At the r²SCAN level, the protactinium iron phosphide PaFe₄P₁₂ (space group No. 204) shows a net magnetic moment of 0.06 μB per atom.

According to r2SCAN+rVV10, the lanthanum iridium boride La₄Ir₉B₂ (space group No. 164) has a net magnetic moment of 0.00 μB per atom.

At the r²SCAN level, the lithium gallium aluminum oxide LiGa₂Al₃O₈ (space group No. 212) shows a net magnetic moment of 0.00 μB per atom.

According to r²SCAN, calcium aluminum silicon nitride (CaAlSiN₃) (space group No. 9) has a net magnetic moment of 0.00 μB per atom.

At the r2SCAN+rVV10 level, the actinium gallium nitride Ac₂GaN₃ (space group No. 14) shows a net magnetic moment of 0.00 μB per atom.

At the HSE06+D3 level, Cd₃(OH)₂Cl₄ (space group No. 156) shows a net magnetic moment of 0.00 μB per atom.

According to r²SCAN, the yttrium tin telluride YSnTe₃ (space group No. 160) has a net magnetic moment of 0.00 μB per atom.

At the r2SCAN+U level, BIG (Bi₃Fe₅O₁₂) (space group No. 230) shows a net magnetic moment of 0.25 μB per atom.